Ba3Sr3Sn2PbGe3 [C2, no. 5] by r²SCAN -> electronic DOS in a window of about ±0.4 eV centered on the Fermi energy 0.366 states/eV per atom, mixing energy relative to BaSrSnGe and BaSrPbGe in the Amm2 structure 0.181 meV atom⁻¹
ZrMnIr [C2/m, no. 12] by GGA-PBEsol -> electronic DOS in a window of about ±0.4 eV centered on the Fermi energy 0.937 states/eV per atom, maximum site-projected spin moment 2.133 Bohr magnetons
Bi2Te3-type In2Te3 by r²SCAN+rVV10 -> electronic DOS in a window of about ±0.4 eV centered on the Fermi energy 0.294 states/eV per atom
NbWMo2Te8 [Pm], Sb substituting for Te (site 7 of 8), 1 in 32 by rev-vdW-DF2 -> electronic DOS in a window of about ±0.4 eV centered on the Fermi energy 0.380 states/eV per atom